Formula & Space group & System & Functional & Remark & Result \\
\hline
KPuO2(CO3) & P63/mmc & - & DFT (r2SCAN) & - & first-neighbor distance r(C–O) 1.28 Å; first-neighbor distance r(Pu–O) 1.80 Å; first-neighbor distance r(K–O) 2.99 Å \\
RhAsS & No. 29 & electron transport & HSE06 + SOC & - & peak relaxation-time-normalized power factor at 300 K 18 ×10¹⁰ W/(m K² s); peak relaxation-time-normalized power factor at 600 K 56 ×10¹⁰ W/(m K² s); peak relaxation-time-normalized power factor at 900 K 90 ×10¹⁰ W/(m K² s) \\
AlTi$_3$C$_4$ & No. 221 & temp. 300 K & DFT (r2SCAN) & - & median heat-carrier MFP 53 nm; thermal-conductivity-weighted median phonon group velocity 5.1 km/s; median relaxation time τ of the heat carriers 9.9 ps \\
CsMgAsO4·6H2O & F-43m & electrons & r2SCAN + SOC & - & Seebeck coefficient α for a doping density of 1e+18/cm³ at 900 K -552 μV K⁻¹; Seebeck coefficient α for a doping density of 1e+19/cm³ at 900 K -354 μV K⁻¹; Seebeck coefficient α for a doping density of 1e+20/cm³ at 900 K -170 μV K⁻¹ \\
Na2LiAlH6 & Fm-3m & holes & r2SCAN + SOC & - & Seebeck coefficient α for a doping density of 1e+18/cm³ at 600 K 658 μV K⁻¹; Seebeck coefficient α for a doping density of 1e+19/cm³ at 600 K 460 μV K⁻¹; Seebeck coefficient α for a doping density of 1e+20/cm³ at 600 K 266 μV K⁻¹; Seebeck coefficient α for a doping density of 1e+21/cm³ at 600 K 104 μV K⁻¹ \\
AlCoMnTa & No. 216 & - & DFT (r2SCAN) & - & longitudinal e$_{max}$ 0.69 C m⁻²; maximum d$_{33}$ over all directions 2.3 pC/N; largest shear piezoelectric modulus d 4.0 pC/N; magnitude of the hydrostatic piezoelectric strain constant 0.0 pC/N; largest longitudinal piezoelectric voltage constant 4.8 mV m/N; maximum k_t² 0.2 % \\
rhodium phosphate (RhPO$_4$) & No. 74 & - & DFT (r2SCAN) & - & rms vibrational amplitude of rhodium along a single axis at T = 0 K 0.029 Å; rms vibrational amplitude of phosphorus along a single axis at T = 0 K 0.038 Å; rms vibrational amplitude of oxygen along a single axis at T = 0 K 0.053 Å \\
Ba$_2$MgB$_2$O$_6$ & No. 166 & temp. 600 K & DFT (r2SCAN) & - & cubic anharmonic force as a percentage of the harmonic force at classical thermal displacements 20; four-phonon percentage of the total scattering rate of heat-carrying phonons 33; coherences' conductivity κ$_C$ as a percentage of total lattice thermal conductivity 30 \\
scandium selenite (Sc$_2$(SeO$_3$)$_3$) & No. 176 & - & hybrid DFT (HSE06) & - & ε$_{inf}$ 3.04; index of refraction (n) 1.74; optical birefringence 0.074; sub-bandgap reflectance 0.074; clamped-ion polarisability 21.5 Å³ per formula unit \\
HfCrAgS$_4$ & No. 8 & - & DFT (r2SCAN) & - & phonon free energy at 50 K 36 meV/atom; phonon free energy at 100 K 32 meV/atom; phonon free energy at 200 K 14 meV/atom; phonon free energy at 298 K -15 meV/atom; phonon free energy at 600 K -144 meV/atom; phonon free energy at 1000 K -374 meV/atom \\
CrAg$_3$F$_7$ & No. 8 & - & r2SCAN+U & without LO-TO splitting & maximum zone-center phonon frequency (no LO-TO splitting) 510 cm⁻¹ \\
CuSe2Br & P21/c & at 300 K & r2SCAN+rVV10 & - & lattice thermal conductivity along the a axis 1.5 W/(m K); κ$_{lat}$ (b axis) 1.2 W/(m K); lattice part of the thermal conductivity along c 0.68 W/(m K) \\